Calculated properties

r2SCAN-D4//ωB97X-D3(BJ) run on dissociative electron attachment to gas-phase TiOI yielding I⁻ and TiO (remark: not checked against measurements) finished: thermochemical threshold at 0 K = 0.21 eV
optB88-vdW//r2SCAN+rVV10 run on Mo (110), bare, reaction [C2H5O]* + Mo(NtBu)2(NMe2)2 → NMe2* + [C2H5O]Mo(NtBu)2(NMe2) (Mo(NtBu)2(NMe2)2 = bis(tert-butylimido)bis(dimethylamido)molybdenum) at a full inhibitor layer of ethanol (bound by EtOH → C2H5O* + ½ H2; 5.9 per nm²), less one molecule per cell,, slab cell with a surface area of 1.54 nm² (remark: not checked against measurements; a lower path may exist; an unconfirmed saddle; the reference layer relaxed to a lower form) finished: transition-state energy referenced to the reactants at infinite separation = 1.87 eV, reaction barrier from the adsorbed state = 2.84 eV
r2SCAN+rVV10 run on amorphous SiOCN with 11% H (modelled as Si40O40N18C10H14), reaction Si-C + H2O → Si-OH + H-C of one molecule with one Si-C bond, at one 1.86 Å bond picked as typical, with the attacked Si bonded to 2 O, 1 N and 1 C, and the leaving C to 2 H and 2 Si at angles of 109°, 110° and 112° to the bond, with the molecule beside it, before it reacts (remark: the glass is a bond-switching model) finished: separation between the Si under attack and the departing C = 1.86 Å, distance from the molecule-derived O to the attacked Si site = 5.34 Å, O(molecule)–H(transferred) distance = 0.97 Å, C(leaving)–H(transferred) distance = 3.78 Å
HSE run on β-Si3N4, C substitutional on Si (CSi), charge -1, spin 1/2, about C1 symmetry, nucleus: Si with 4 N at 1.72 to 1.75 Å, 2.72 Å from the atom with the most spin (remark: this charge is never the stable one) finished: Voronoi spin population of the atom = 0.014 electrons, local s-channel spin population (PAW-sphere projection) = 0.005 electrons, net p-electron spin within the atom's projector augmented-wave sphere = 0.005 electrons, atomic d spin population ρd (PAW sphere) = 0.002 electrons
rev-vdW-DF2//r2SCAN+rVV10 run on BCl3 adsorbed on Si(100)-(2×1), with one Cl on each dimer atom, coverage 0.85 per nm², intact (remark: not checked against measurements) finished: energy of adsorption, negative when adsorption is favorable = -0.23 eV
B2GP-PLYP-D3(BJ)//ωB97X-D3(BJ) run on F⁺ fragment ion production via e⁻ + NbF5(PH3) → NbF4(PH3) + F⁺ + 2e⁻ in the gas phase (remark: not checked against measurements) finished: thermochemical threshold at 0 K = 22.71 eV
HSE06 on r2SCAN+rVV10 geometries run on monoclinic P21/c ZrO2 co-doped with La (12.5%) and Nb (12.5%) on the cation sublattice, fully relaxed Zr24La4Nb4O64 supercell, one special quasi-random structure (remark: not checked against measurements; the polar phase is strongly distorted) finished: offset of the highest occupied level from that of the polar Pca2_1 phase, aligned at the anions = 0.17 eV, CBM relative to the polar Pca21 phase's CBM, anion-aligned = -0.35 eV
LAK on r2SCAN geometries run on a-InGaZnO (In:Ga:Zn = 4:1:1), In atom (neighbours O at 2.10, 2.14, 2.18, 2.21 and 2.23 Å; H at 2.05 Å; nearest metal In at 3.21 Å; 2.05 Å from the defect) at an O vacancy holding two H (charge +2; as one H on metal and a hydroxyl; the missing O was bonded to 3 In and 1 Ga; nearest metals In at 2.2 Å, In at 2.2 Å, In at 2.3 Å, Ga at 2.4 Å and In at 3.1 Å) (remark: such values missed their lab check, which had only other elements; a learned potential made the glass) finished: ¹¹⁵In nuclear quadrupole coupling constant (C_Q) = -110 MHz, electric field gradient asymmetry parameter = 0.80
ωB97M-V//ωB97X-D3(BJ) run on gas-phase dissociation SnMe3(CH2Ph) → SnMe2(CH2Ph) + CH3 (remark: not checked against measurements) finished: ΔE_diss(0 K) = 2.95 eV
HSE run on hydrogen interstitial defect in a-In-Ga-O, In/Ga = 3/1, number of atoms: 180, sample index: 8, Fermi level: CBM, reference: ½H2 (remark: a learned potential made the glass; not checked against measurements; includes a lasting rearrangement of the glass) finished: minimum formation energy across sites in the -1 charge state (O–H configuration with two electrons trapped nearby) = 0.05 eV
rev-vdW-DF2//r2SCAN+rVV10 run on H-covered Si(001) 2×1 with one Sn atom bonded to the first atom as its dimer partner, reaction H* + H* → H2(g) (recombinative desorption) at neighbouring atoms of two dimers in one row (Si-H and Si-H), lateral cell area of 2.36 nm² (remark: r2SCAN+rVV10 missed its lab check on barriers) finished: activation barrier = 2.09 eV, Eb,rev referenced to the adsorbed products = -0.08 eV, max(Ej − Ei) over all states i and later states j of the reaction path, including the desorbed state = 2.24 eV
a collision-limit estimate on ωB97M(2)//PBE0-D3(BJ) run on the gas-phase reaction NbF5(thf) → NbF5 + THF, thf: tetrahydrofuran (remark: not checked against measurements) finished: upper limit of log10 k∞ (k∞ in s⁻¹) at 200 °C = 5.7, upper limit of log10 k∞ (k∞ in s⁻¹) at 300 °C = 7.9, upper limit of log10 k∞ (k∞ in s⁻¹) at 400 °C = 9.4
binary-encounter-Bethe (BEB) theory on Hartree-Fock orbitals with an ωB97M-V threshold run on gaseous MnBr, name: manganese monobromide (remark: not checked against measurements; Hartree-Fock's electronic state may differ from DFT's) finished: total electron ionization cross section at 8 eV = 0.0362 Å², total electron ionization cross section at 10 eV = 0.415 Å², total electron ionization cross section at 12 eV = 1.24 Å², total electron ionization cross section at 15 eV = 2.84 Å², total electron ionization cross section at 20 eV = 4.79 Å², total electron ionization cross section at 30 eV = 6.91 Å²
ωB97X-D3(BJ) run on gaseous SnF4(NMe3), name: tetrafluoro(trimethylamine)tin finished: maximum F–Sn–N valence angle = 180 deg
ωB97M-V//ωB97X-D3(BJ) run on gas-phase dissociation Ru(C2Me2)(CO)4⁺ → Ru(CO)4 + MeC≡CMe⁺, C2Me2: 2-butyne (remark: not checked against measurements) finished: 0 K dissociation energy = 3.33 eV
rev-vdW-DF2 on r2SCAN+rVV10 geometries run on hydrogenated amorphous silicon carbonitride (SiCN:H) with 39% H (modelled as Si36N22C28H54), reaction Si-CH3 + HBr → Si-Br + CH4 of one molecule with one Si-CH3 bond, at one 1.87 Å bond picked for a low product, with the attacked Si bonded to 2 N and 2 C, and the leaving C to 3 H and 1 Si at angles of 110°, 111° and 113° to the bond (remark: the same calculation in r2SCAN+rVV10 missed its lab check on reaction energies; the glass is a bond-switching model) finished: ΔEr (free gas + empty glass → reacted glass + free gaseous byproduct, < 0 if favorable) = -1.31 eV